Simulation summary

Compound  Case  Theory  Remark  Result
amorphous Si₃N₄ with surface densities of 4.3 NH₂ and 4.3 NH per nm²  reaction N-H* + SiMe3(NEt2) → N-SiMe3* + HNEt2 (SiMe3(NEt2) = (diethylamino)trimethylsilane), at a gas pressure of 10 Pa, in a 1.16 nm² simulation cell  transition-state theory on rev-vdW-DF2//r2SCAN+rVV10  not checked against measurements; its edge-sharing tetrahedra may be unusually reactive; one patch of a glass that a learned potential made; the slab has a lower form  Arrhenius-form activation energy for release of the gaseous product from the surface at 250 °C 0.44 eV; log10[k_des(product) (s⁻¹)] at 250 °C 12.8
amorphous Al₂O₃ with 7.2 OH/nm²  reaction O-H* + MoOF4 → O-MoOF3* + HF at a full inhibitor layer of acetylacetone (enol) (bound by Hacac + OH* → C5H7O2* + H2O; 3.6 per nm²), less one molecule per cell,, at a gas pressure of 10 Pa, in a 1.11 nm² simulation cell  transition-state theory on rev-vdW-DF2//r2SCAN+rVV10  not checked against measurements; one patch of a glass that a learned potential made; the slab has a lower form; with estimated vibrations  Arrhenius-form activation energy for release of the gaseous product from the surface at 400 °C 0.27 eV; log10[k_des(product) (s⁻¹)] at 400 °C 12.2
amorphous MoO₃ with 4.1 × 10¹⁴ OH/cm² (model of Mo native oxide)  reaction Ru(tmm)(CO)3 → Ru(tmm)(CO)2* + CO (Ru(tmm)(CO)3 = tricarbonyl(trimethylenemethane)ruthenium) at a full inhibitor layer of 3-hexyne (bound by hexyne + H* → C6H11*; 2.7 per nm²), at a gas pressure of 10 Pa, in a 1.46 nm² simulation cell  transition-state theory on r2SCAN+rVV10  not checked against measurements; one patch of a glass that a learned potential made; with estimated vibrations  Arrhenius-form activation energy for release of the gaseous product from the surface at 250 °C 0.10 eV; log10 A (s⁻¹) for desorption of the gaseous product at 250 °C 13.9; log10[k_des(product) (s⁻¹)] at 250 °C 12.9
m-HfO₂(1̄11) with surface hydroxyls present as bridging OH (2.3 nm⁻²) and terminal OH (2.3 nm⁻²)  reaction O-H* + HfCl4 → O-HfCl3* + HCl, at a gas pressure of 10 Pa, in a 1.31 nm² simulation cell  transition-state theory on r2SCAN+rVV10  not checked against measurements; with estimated vibrations  Arrhenius-form activation energy for release of the gaseous product from the surface at 250 °C 0.61 eV; log10 A (s⁻¹) for desorption of the gaseous product at 250 °C 16.4; log10[k_des(product) (s⁻¹)] at 250 °C 10.6
clean Cu(111)  reaction CHO2* → H* + CO2 at a full inhibitor layer of HCOOH (bound by HCOOH → CHO2* + ½ H2; 6.7 per nm²), slab cell with a surface area of 1.48 nm²  transition-state theory on r2SCAN+rVV10  this method missed its lab check on layers' densities and losses; other bonds change too  Arrhenius-form activation energy for release of the gaseous product from the surface at 250 °C 0.40 eV; log10 A (s⁻¹) for desorption of the gaseous product at 250 °C 14.9; log10[k_des(product) (s⁻¹)] at 250 °C 11.0
amorphous SiO₂ with 4.1 OH/nm²  reaction O-H* + AlMe2(OiPr) → O-AlMe2* + iPrOH (AlMe2(OiPr) = isopropoxodimethylaluminium), at a gas pressure of 10 Pa, in a 1.45 nm² simulation cell  transition-state theory on HSE06-D3(BJ)//r2SCAN+rVV10  not checked against measurements; an upper limit; one patch of a glass that a learned potential made; the slab has a lower form  Arrhenius-form activation energy for release of the gaseous product from the surface at 250 °C 0.78 eV; log10[k_des(product) (s⁻¹)] at 250 °C 9.5
amorphous Ta₂O₅ with 4.7 OH/nm²  reaction [C2H3O2]H* + HfCl4 → [C2H3O2]HfCl3* + HCl at a full inhibitor layer of acetic acid (bound by AcOH + OH* → C2H3O2* + H2O; 3.9 per nm²), at a gas pressure of 10 Pa, in a 1.27 nm² simulation cell  transition-state theory on optB88-vdW//r2SCAN+rVV10  not checked against measurements; one patch of a glass that a learned potential made; the slab has a lower form; with estimated vibrations  Arrhenius-form activation energy for release of the gaseous product from the surface at 250 °C 0.29 eV; log10[k_des(product) (s⁻¹)] at 250 °C 12.2
amorphous TiO₂ with 4.1 OH/nm²  reaction OH* + aniline → NHPh* + H2O, at a gas pressure of 10 Pa, in a 1.46 nm² simulation cell  transition-state theory on optB88-vdW//r2SCAN+rVV10  not checked against measurements; one patch of a glass that a learned potential made  Arrhenius-form activation energy for release of the gaseous product from the surface at 250 °C 0.65 eV; log10[k_des(product) (s⁻¹)] at 250 °C 9.4
OH-covered wurtzite CoO(0001) (5.7 bridging OH/nm²) as a model for the native oxide on Co  reaction OH* + BuPO3H2 → O2P(OH)Bu* + H2O (BuPO3H2 = butylphosphonic acid), at a gas pressure of 10 Pa, in a 1.40 nm² simulation cell  transition-state theory on r2SCAN+rVV10  not checked against measurements; an upper limit; with estimated vibrations  Arrhenius-form activation energy for release of the gaseous product from the surface at 250 °C 1.30 eV; log10 A (s⁻¹) for desorption of the gaseous product at 250 °C 16.0; log10[k_des(product) (s⁻¹)] at 250 °C 3.4
disordered RuO2 layer on Ru(0001), with 3.8 OH per nm² (a model of ruthenium's native oxide)  reaction [C4H9S]* + Ru(tmm)(CO)3 → [C4H9S]Ru(tmm)(CO)2* + CO (Ru(tmm)(CO)3 = tricarbonyl(trimethylenemethane)ruthenium) at a full inhibitor layer of butanethiol (bound by BuSH + OH* → C4H9S* + H2O; 3.8 per nm²), less one molecule per cell,, 1.57 nm² cell, gas at 10 Pa  transition-state theory on r2SCAN+rVV10  not checked against measurements; one patch of a glass that a learned potential made; the reference layer relaxed to a lower form; with estimated vibrations  Arrhenius-form activation energy for release of the gaseous product from the surface at 250 °C 0.26 eV; log10 A (s⁻¹) for desorption of the gaseous product at 250 °C 14.6; log10[k_des(product) (s⁻¹)] at 250 °C 12.1
hydroxylated monoclinic ZrO2(-111), with 4.5 bridging OH per nm², carrying the product of O-H* + Ru(tmm)(CO)3 → O-Ru(CO)3(tmm·H)*  reaction Ru(CO)3(tmm·H)* + H2 → Ru(CO)2(tmm·H)(H2)* + CO, 1.33 nm² cell, gas at 10 Pa  transition-state theory on HSE06-D3(BJ)//r2SCAN+rVV10  not checked against measurements  Arrhenius-form activation energy for release of the gaseous product from the surface at 250 °C 0.34 eV; log10[k_des(product) (s⁻¹)] at 250 °C 12.0
clean W(110)  reaction C11H19O2* + H2O → Hthd + OH* at a full inhibitor layer of 2,2,6,6-tetramethyl-3,5-heptanedione (enol) (bound by Hthd → C11H19O2* + ½ H2; 1.3 per nm²), at a gas pressure of 10 Pa, in a 1.48 nm² simulation cell  transition-state theory on rev-vdW-DF2//r2SCAN+rVV10  r2SCAN+rVV10 missed its lab check on layers' densities and losses  Arrhenius-form activation energy for release of the gaseous product from the surface at 250 °C 2.42 eV; log10[k_des(product) (s⁻¹)] at 250 °C -2.0